DFT results

tantalum chromium vanadium nitride Ta2CrV2N5 (space group P3m1, No. 156) by PBEsol → electronic density of states near the Fermi level (within about 0.2 eV) 0.242 states/eV per atom
Sn2GeSi (space group Pmm2), -0.75% biaxial strain in the (001) plane by PBEsol → electronic density of states near the Fermi level (within about 0.2 eV) 0.064 states/eV per atom, E_strained − E_unstrained 1.039 meV/atom, average of the two in-plane principal stresses (tension taken as positive) -0.714 GPa
intermetallic PtAl3 (space group P2/m, No. 10) by LAK → electronic density of states near the Fermi level (within about 0.2 eV) 0.261 states/eV per atom, mean carrier speed at the Fermi energy 6.982 10⁵ m/s
intermetallic MnFe2 (space group P-3m1, No. 164), (10-10) biaxial strain, ε = -0.75% by PBEsol → electronic density of states near the Fermi level (within about 0.2 eV) 1.270 states/eV per atom, mean carrier speed at the Fermi energy 2.693 10⁵ m/s, spin polarisation of the electronic states near the Fermi level 52.09 %, maximum site-projected spin moment 2.057 μ_B
tantalum telluride TaTe2, sheet by LDA (remark: doubtful) → electronic density of states near the Fermi level (within about 0.2 eV) 0.676 states/eV per atom
intermetallic MnPtBi (space group P4_2/mmc, No. 131) by PBEsol → electronic density of states near the Fermi level (within about 0.2 eV) 0.489 states/eV per atom, spin polarisation of the electronic states near the Fermi level -16.32 %, maximum site-projected spin moment 4.091 μ_B
Ge5Si2C (space group P3m1, No. 156), uniaxial [11-20] strain of +3% by PBE → electronic density of states near the Fermi level (within about 0.2 eV) 0.076 states/eV per atom
cobalt tin fluoride CoSnF6 (space group Fm-3m, No. 225) by r2SCAN (remark: doubtful: the run may have ended in a false, metastable or unconverged electronic or spin state) → electronic density of states near the Fermi level (within about 0.2 eV) 1.034 states/eV per atom
lead iron zirconium oxide PbFeZr2O6 (space group P4/mmm, No. 123) by PBEsol → electronic density of states near the Fermi level (within about 0.2 eV) 0.386 states/eV per atom, spin polarisation of the electronic states near the Fermi level -100 %, maximum site-projected spin moment 3.634 μ_B
BVSi2 (space group R3m), at 8 GPa by WC → electronic density of states near the Fermi level (within about 0.2 eV) 0.440 states/eV per atom, mean carrier speed at the Fermi energy 4.712 10⁵ m/s
intermetallic NbNiAl2 (space group I-4m2, No. 119), uniaxial [100] strain of +1% by WC → electronic density of states near the Fermi level (within about 0.2 eV) 0.866 states/eV per atom, mean carrier speed at the Fermi energy 2.865 10⁵ m/s
intermetallic CoInSn2 (space group P-6m2, No. 187) by LDA (remark: doubtful) → electronic density of states near the Fermi level (within about 0.2 eV) 0.723 states/eV per atom
NbNBr (space group Pmn2_1, No. 31), +1.5% [100] uniaxial strain, lateral dimensions fixed by r2SCAN → electronic density of states near the Fermi level (within about 0.2 eV) 0.423 states/eV per atom
niobium hafnium oxide NbHfO4 (space group Cmmm, No. 65), under 8 GPa pressure by PBEsol → electronic density of states near the Fermi level (within about 0.2 eV) 0.457 states/eV per atom
Hf2S3Se (space group Cm), on the lattice of Mo2S3Se by PBE+D3(BJ) → electronic density of states near the Fermi level (within about 0.2 eV) 0.355 states/eV per atom
zirconium titanium nitride ZrTi4N5 (space group Immm, No. 71), +2% biaxial strain parallel to (001), zero out-of-plane strain by PBE → electronic density of states near the Fermi level (within about 0.2 eV) 0.460 states/eV per atom, E_strained − E_unstrained 15.01 meV/atom, average of the two in-plane principal stresses (tension taken as positive) 11.57 GPa
hafnium tungsten molybdenum nitride HfWMo2N4 (space group C2/m, No. 12), +3% biaxial strain parallel to (001), zero out-of-plane strain by r2SCAN → electronic density of states near the Fermi level (within about 0.2 eV) 0.349 states/eV per atom, E_strained − E_unstrained 46.40 meV/atom, average of the two in-plane principal stresses (tension taken as positive) 22.23 GPa
In5AsSb4 (space group R3m) by TPSS (remark: doubtful) → electronic density of states near the Fermi level (within about 0.2 eV) 0.035 states/eV per atom
FeSb2 (space group Pnnm) by PBE (remark: doubtful) → electronic density of states near the Fermi level (within about 0.2 eV) 0.515 states/eV per atom
BaFe2PAs (space group I4mm, No. 107) by PBE → electronic density of states near the Fermi level (within about 0.2 eV) 0.600 states/eV per atom
Ge2SbGaTe5 (space group P3m1), -0.75% biaxial strain in the (0001) plane by WC → electronic density of states near the Fermi level (within about 0.2 eV) 0.303 states/eV per atom
PbGeH8 (space group Amm2) by PBE (remark: doubtful: it relaxed to a cell whose proportions differ from the given one's by over 8%) → electronic density of states near the Fermi level (within about 0.2 eV) 0.181 states/eV per atom
Pd2Cu2InSnBi2 (space group P3m1, No. 156) by r2SCAN → electronic density of states near the Fermi level (within about 0.2 eV) 0.342 states/eV per atom
Ge4SiC3 (space group P3m1, No. 156) by PBEsol → electronic density of states near the Fermi level (within about 0.2 eV) 0.218 states/eV per atom